r²SCAN predicts that rhombohedral Cd3PbS2Te2 in R3m has a mean electron mass of 0.21 m_e.
SOGGA predicts that rhombohedral CaZnAsI in R-3m has a mean electron mass of 0.13 m_e.
TASK predicts that trigonal Ca2TeF2 in P-3m1 has a mean electron mass of 0.75 m_e.
r²SCAN+D3(BJ)-ATM gives double perovskite LiLa2TaO6 (pressurized to 6 GPa) a mean electron mass of 1.90 m_e.
DFT-LDA predicts that tetragonal Li2CN2 in I4/mmm ((001) in-plane biaxial strain of +0.5%) has a mean electron mass of 0.70 m_e.
GGA-PBEsol predicts that Cd3Zn4SSe6 in Cm has a mean electron mass of 0.08 m_e.
HSE06+D3(BJ) gives C8H26Al2N4 in P-1 (at 3 GPa) a mean electron mass of 1.20 m_e.
r²SCAN predicts that rhombohedral CaCdC2O6 in R-3 (at the lattice parameters of CaMgC2O6) has a mean electron mass of 1.07 m_e.
v2-sregTM gives tetragonal K2CAs2 in I4/mmm (remark: doubtful) a mean electron mass of 1.00 m_e.
MS1 gives monoclinic C2H6S6 in P2_1/c a mean electron mass of 2.72 m_e.
rev-vdW-DF2 gives trigonal BiTeF in P3m1 (remark: doubtful: two programs disagree under rev-vdW-DF2) a mean electron mass of 0.22 m_e.
r²SCAN gives rhombohedral ScGe3O6H3 in R3m a mean electron mass of 0.86 m_e.
r²SCAN predicts that triclinic C6H28N6S6Si2 in P-1 (remark: doubtful) has a mean electron mass of 2.13 m_e.
mBJ predicts that LaScAl2O6 in P4/mmm (+2.25% shear strain between [100] and [001]) has a mean electron mass of 1.29 m_e.
HSE06+D3 gives triclinic C7H6FN3O4S2 in P1 ((001) in-plane biaxial strain of -1.2%) (remark: doubtful) a mean electron mass of 5.54 m_e.
vdW-DF2 gives orthorhombic CdH2F4 in Fddd a mean electron mass of 0.49 m_e.
r²SCAN predicts that cubic Ca6HfS8 (calcium hafnium sulfide) in Fm-3m (-1.5% [111] uniaxial strain) has a mean electron mass of 0.56 m_e.
LAK gives rhombohedral PbHg2MgTe4 (lead mercury magnesium telluride) in R3m a mean electron mass of 0.10 m_e.
TM gives orthorhombic SnGeO3 in Cmcm a mean electron mass of 0.42 m_e.
GGA-PBEsol gives cubic Sr3WO6 (strontium tungsten oxide) in Fm-3m (pressurized to 3 GPa) a mean electron mass of 0.74 m_e.
rVV10 predicts that C2H8FN4O4P in Cc (-1.5% uniaxial strain along [001]) (remark: doubtful: the cell isn't fully relaxed) has a mean electron mass of 3.31 m_e.
WC predicts that AlN in Fm-3m (-1% uniaxial strain along [110]) has a mean electron mass of 0.40 m_e.
HSE predicts that orthorhombic As4N6O in Pnnm (at the lattice parameters of P4N6O) has a mean electron mass of 0.59 m_e.
rVV10 gives monoclinic C2H6Cd in P2_1/c (pressurized to 0.5 GPa) a mean electron mass of 0.81 m_e.